| Formula | Symmetry | Case | Theory | Remark | Total magnetization of the cell [μ_B] | Maximum site-projected spin moment [μ_B] |
|---|---|---|---|---|---|---|
| cesium chromium sulfide CsCr5S8 | #12 | neutral vacant Cr site (site 3 of 3), 28-atom cell | PBEsol | not the ground state | 24 | 2.654 |
| Ga2Te2BrI | Cm | neutral Te-on-I antisite, 36-atom cell | rVV10 | - | 1 | 0.339 |
| Sn2TiO4 | P42/mbc | Ni substituting for Sn, 1 in 8 | r2SCAN+rVV10 | - | 2 | 1.586 |
| KCrSeTe | #160 | neutral vacant Se site, 28-atom cell | LDA | - | 23 | 3.844 |
| tantalum tetratelluride | #15 | Mn-for-Ta substitution, 1 in 6 | LDA | doubtful: the moment doesn't fit the electron count, so bands are partly filled on this k-mesh | 3.41 | 3.296 |
| CrHfCN | #8 | neutral vacant Cr site, 32-atom cell | mBEEF | doubtful: the moment doesn't fit the electron count, so bands are partly filled on this k-mesh | 2.502 | 2.667 |
| cadmium metagermanate perovskite | #62 | Bi-for-Ge substitution, 1 in 8 | r2SCAN+rVV10 | - | 0.926 | 0.146 |
| tetragonal silver indium sulfide | - | Rh-for-Ag substitution, 25% Rh | r2SCAN | - | 2.042 | 1.363 |